Simulation summary

We ran vdW-DF-cx on Mo2Re (space group No. 69) and found that its formation energy is 0.1 eV per atom.
When Ga2NP(11-20) surface (space group No. 156) (5.3 Å film) is calculated with PBE+D3(BJ), the electron affinity is 4.4 eV.
When ordered Sn0.25Si0.25Ge0.5(100) surface (space group No. 12) (13.7 Å film, hydrogen-capped) is calculated with PBE, the distance between the film's outermost nuclei other than H is 11.15 Å and the shortest distance between two atoms other than H is 2.417 Å.
We ran RPBE+D3 on Al(111) surface (space group No. 225) (11.5 Å film) and found that its work function is 4.0 eV. Experiment gives the (111) surface of Al (Fm-3m) a work function of 4.24 eV ((111) face, clean surface).